DFT results

- Rb₄AuCl₃ (space group Pm3̄m): HSE06 calculated band gap 4.1 eV
- RbKZnSn (space group P21/m), +2.4% biaxial strain in the (001) plane: PBEsol energy relative to the unstrained cell 1.769 meV/atom, mean in-plane stress, positive in tension 0.324 GPa
- Ti2Pt3 (space group I4/mmm): PBEsol lowest optical phonon at the zone centre (negative if imaginary) 68.43 cm⁻¹
- CdAl2Te4 (space group P-42m), on the lattice of ZnAl2Te4: revTPSS calculated band gap 1.6 eV